Calculated properties

| compound | symmetry | case | functional | remark | result | measured |
|---|---|---|---|---|---|---|
| NaAu3Ga2Al2S8 | Pbam | - | r²SCANh | - | optical dielectric constant 5.11; frequency of the lowest Γ-point optical mode 10 1/cm; maximum zone-center phonon frequency with LO-TO splitting 520 1/cm | - |
| CN4Sc5 | I4/m, no. 87 | - | r2SCAN meta-GGA | - | λ × mean-squared phonon energy from r2SCAN (SOC correction included, if any) 523 meV²; Allen–Dynes logarithmic average frequency 43.9 meV | - |
| B2Hf2Re | P4/mbm, no. 127 | - | r2SCAN meta-GGA | - | magnetic moment per atom 0.0 μB/atom | - |
| I2MgSb2 | R3m, no. 160 | temperature: 600, bands: hse06, carriers: electrons, doping: 19 | r²SCAN's bands fitted to HSE06's (with spin-orbit coupling) | - | bandgap of the input band structure (HSE06 with SOC) 1.34 eV | - |
| Ag2AlInTe4 | I-4, no. 82 | (110) slab | r2SCAN meta-GGA | perhaps lowered by a distortion | E_surf 0.5 J/m^2 | - |
| CsNaO6V2 | C2/c, no. 15 | - | r2SCAN meta-GGA | - | magnetic moment per atom 0.0 μB/atom | - |
| GeSi2Sn | I-42d, no. 122 | - | Boltzmann equation in the hybrid HSE06 | - | relative weight of the Wigner coherence term in κ_lat at room temperature (BTE with the HSE06 hybrid functional) 0.35 %; max-to-min anisotropy ratio of the phonon thermal conductivity at room temperature from HSE06 BTE calculations 1.12; lattice thermal conductivity along the least conductive direction at room temperature (BTE, HSE06) 52.78 W/mK; phonon ⟨Γ/ω⟩ at room temperature (HSE06, BTE) 0.18 %; HSE06 lattice thermal conductivity κ_lat at room temperature, averaged over x, y and z 57.0 W/mK | - |
| HfLi2MgN8Y2Zr3 | Cm, no. 8 | - | r2SCAN meta-GGA | - | theoretical density 6.43 g/cc; energy above the convex hull of competing phases 33 meV atom⁻¹; cohesive energy (E_coh) 6.09 eV atom⁻¹; D(EF) 0.16 per eV per atom | - |
| AlAsCdGe3SSi3 | R3m, no. 160 | - | r2SCAN meta-GGA | - | mean atomic volume 22 Å^3/atom | - |
| As2SeTe2 | R-3m, no. 166 | carriers: electrons | PBEsol, with HSE06's band energies | - | μn from full matrix elements, maximum over axes 2000 cm2/V·s; electron mobility μe parallel to the basal plane 2000 cm2/V·s; mobility of electrons along the unique axis c of a uniaxial crystal 540 cm2/V·s; μ(m*_DOS/m0)^(3/2) for electrons 91 cm2/V·s; τm (electrons) 110 fs; absolute value of the Seebeck coefficient S at n = 10¹⁸ cm⁻³ (n-type, same model) 230 μV K⁻¹ | - |
| B8C8Li7 | P-3m1, no. 164 | - | r2SCAN meta-GGA | - | shear modulus 102 GPa; modulus of elasticity in tension 248 GPa | - |
| Bi4SiTe7 | P-3m1 | - | r²SCAN+rVV10 | - | shear modulus 21 GPa; modulus of elasticity in tension 51 GPa | - |
| HN2W | P3m1, no. 156 | - | r²SCAN, from the optical spectrum | - | Drude plasma energy ħω_p 3.32 eV | - |
| FeKO4Pt | P2/c, no. 13 | (100) slab | r²SCAN+U | may be polar | E_surf 1.2 J/m^2 | - |
| ZnMoO4 | I-4 | (100) surface | r2SCAN meta-GGA | - | E_surf 0.3 J/m^2 | - |
| MgNaScSe2Te | R3m, no. 160 | gap: G0W0 | the Bethe-Salpeter equation (on r²SCAN's bands, from G0W0's gap) | - | theoretical first bright exciton energy (based on the G0W0 gap) 2.63 eV | - |
| AgPd | P6_3/mmc, no. 194 | (10-10) slab | r2SCAN meta-GGA | - | E_vac − EF 4.7 eV | - |
| pyrite FeS2 | Pa-3 | - | r2SCAN meta-GGA | - | formation energy -0.5 eV atom⁻¹ | formation enthalpy -178.2 kJ/mol |
| CsSiI3 | R3m | - | HSE06 hybrid DFT | - | theoretical band gap 0.7 eV | - |
| O20Sn9Ti | C2/m, no. 12 | - | r2SCAN meta-GGA | - | shear modulus 100 GPa; modulus of elasticity in tension 259 GPa | - |
| MoNb2O8 | Cmm2, no. 35 | spin-paired calculation | r²SCAN+rVV10 | - | theoretical density 5.19 g/cc; cohesive energy (E_coh) 6.48 eV atom⁻¹ | - |
| Rh3Zn2Al | P4/mmm | - | r2SCAN meta-GGA | - | theoretical density 9.76 g/cc; energy above the convex hull of competing phases -1 meV atom⁻¹; cohesive energy (E_coh) 4.53 eV atom⁻¹; D(EF) 0.33 per eV per atom | - |
| BiInSeTe | R3m, no. 160 | - | HSE06+D3 | - | magnetic moment per atom 0.0 μB/atom | - |
| Cu2RaSnTe4 | P3_121, no. 152 | temperature: 600, bands: hse06, carriers: electrons, doping: 19 | AMSET without the carriers' screening of phonons (r²SCAN's bands fitted to HSE06's, with spin-orbit coupling) | - | electron mobility at 600 K (AMSET) 20 cm2/V·s; electron drift mobility along the second-best axis at T = 600 K from AMSET 23 cm2/V·s; fraction of electron scattering due to polar phonons in the pure crystal at 600 K 96 %; 1/τ_POP (electrons, pure crystal, 600 K) 83.4 per ps; electron mobility at n = 10¹⁹ cm⁻³ and 600 K (AMSET) 17 cm2/V·s; AMSET n-type conductivity at 600 K for n = 10¹⁹ cm⁻³ 28 S/cm | - |